First-principles data

Formula	Space group	Case	Functional	Remark	Result
Sc₃Ru₂Ga	P4/mmm, no. 123	-	DFT (PBEsol)	without LO-TO splitting	highest phonon wavenumber at q = 0 (without LO–TO splitting) 317 1/cm
ScAu	-	(110) surface slab, approx. thickness 14 Å, Li instead of the outermost Sc	DFT (PBEsol)	-	⟨d_NN⟩ 2.794 Å; thickness d from the bottommost to the topmost atom 11.58 Å; nearest-neighbour separation between a substitutional atom and the host film 2.905 Å
CrPt6Sb	P4/mmm	neutral Cr vacancy, 32-atom cell	MS-PBEl	-	density of states within about 0.4 eV of the Fermi energy 0.797 states/eV per atom; DOS spin polarization near E_F 34.81 %; net magnetic moment of the simulation cell (spin only) 10.37 μB; maximum spin magnetic moment on a single atom 3.190 μB
orthorhombic calcium titanate (0 0 1) surface	-	10.7 Å thin film	DFT (r2SCAN)	-	⟨d_NN⟩ 1.959 Å; film thickness measured between the outermost atomic centers 9.933 Å; smallest interatomic separation 1.765 Å
TiPt2Se3Te3	P3m1	neutral Pt vacancy (next to 3 Se and 3 Te), 36-atom cell	PBEsol+DMFT	-	largest persistent d-electron local moment in the paramagnet 0.354 μB; maximum instantaneous local moment of a d shell 1.484 μB
Sc₅ZrIn₄ (1 1 0) surface	P4/mmm, no. 123	7.0 Å thin film	hybrid DFT (HSE06)	doubtful: it includes the strain energy of another functional's geometry	surface energy σ 1.14 J m-2
Ti3Pt2PdZn2Al	Amm2	-	HSE12s	-	density of states within about 0.4 eV of the Fermi energy 0.515 states/eV per atom
FeCoNi₂ (112̄0) surface	P3̄m1, no. 164	7.4 Å thin film	r²SCAN+rVV10	doubtful: it includes the strain energy of another functional's geometry	surface energy σ 2.82 J m-2